WTeO6 (P4/mmm) by PET-OMat-S (machine-learned potential) → min. optical phonon freq. at Γ (imag. as negative) 53.17 1/cm